VFeIrNi (space group Pmmm), -1% biaxial strain in the (001) plane | DFT (r2SCAN) (remark: doubtful) | magnetic moment: 0.42 μB per atom
monoclinic ordered Si0.5Ge0.5 (space group Cm) | hybrid DFT (HSE06) | computed band gap: 0.87 eV; vs experiment: Si0.5Ge0.5 (alloy, amorphous): optical gap = 1.43 eV (film, hydrogenated a-Si,Ge:H, about 50 at.% Ge, magnetron sputtered, Tauc plot)
tetragonal Sc2MnAg (space group P4/mmm) | DFT-PBEsol | density of states within about 0.2 eV of the Fermi level: 0.925 states/eV per atom | mean Fermi velocity: 2.987 10⁵ m/s | spin polarisation near the Fermi level: -46.72 % | largest spin moment on one atom: 1.298 μB
orthorhombic Ca2SnO4 (space group Pbam), +1.5% isotropic strain within the (010) plane | DFT-PBEsol | energy relative to the unstrained cell: 3.670 meV/atom | mean in-plane stress, positive in tension: 3.153 GPa
tetragonal V5Ru2Fe (space group I4/mmm), -2% [001] uniaxial strain | DFT (r2SCAN) | density of states within about 0.2 eV of the Fermi level: 0.744 states/eV per atom | energy relative to the unstrained cell: 6.386 meV/atom | uniaxial stress, positive in tension: -7.930 GPa
In2Si (space group Fm-3m) | PET-OMat-S (machine-learned potential) | elastic constant C11: 53.47 GPa | elastic constant C12: 44.96 GPa | elastic constant C44: -5.32 GPa
monoclinic SnGe4Si7 (space group Cm) | HSE06@PBE | computed band gap: 0.76 eV
Pd12Sn3Sb (space group Fmm2) | DFT (r2SCAN) (remark: doubtful: it includes the strain energy of another functional's geometry) | formation energy: -0.45 eV per atom
MnTe2 (space group Cmce), +1.6% biaxial strain in the (001) plane, other dimensions held | hybrid DFT (HSE06) | computed band gap: 0.00 eV
trigonal FeNiSe (space group P-3m1), at the lattice parameters of FeNiTe | SOGGA | density of states within about 0.2 eV of the Fermi level: 0.752 states/eV per atom | spin polarisation near the Fermi level: -7.35 % | largest spin moment on one atom: 2.591 μB | orbital moment of the most magnetic element: 0.053 μB
hexagonal LaB4C4 (space group P-6m2), +2.4% isotropic strain within the (0001) plane | DFT (r2SCAN) | strain normal to the (0001) plane: -0.608 %
tetragonal MnCd2 (space group P4/mmm) | PET-OMat-S (machine-learned potential) (remark: not the ground state; without LO-TO splitting) | highest zone-center phonon: 206 cm⁻¹